DFT results

crystal; space group; system; functional; result
epsilon-indium sulfide; -; (011̄2)-oriented surface, top layer S, then In; r2SCAN; tensile surface stress averaged over directions 0.5 N/m
Ag2HgGeS4; Pc; interstitial H, in the growth that favours it most; r2SCAN with HSE06 band edges; "formation energy with Fermi level at valence band top (charge +1) 0.02 eV; formation energy with Fermi level at valence band top (charge 0) 1.54 eV; formation energy with Fermi level at valence band top (charge -1) 3.34 eV"